Simulation summary

grain-boundary Si in bcc Mo, S3 (111)[1-10] symmetric tilt boundary, solute concentration at the boundary of 1 atom/0.69 nm² by RPBE (remark: only its sign in r2SCAN was checked against measurements) -> free-surface minus interface segregation energy per solute atom (Rice-Wang, negative = embrittling), with the solute at its as-cleaved surface site 0.20 eV
F at the fcc Cu Σ5 (310)[001] symmetric tilt GB, solute concentration at the boundary of 1 atom/0.81 nm² by RPBE (remark: only its sign in r2SCAN was checked against measurements) -> Rice-Wang embrittlement energy per solute atom, signed negative for embrittlers and positive for cohesion enhancers, solute at its lowest-energy site on either fracture surface -1.60 eV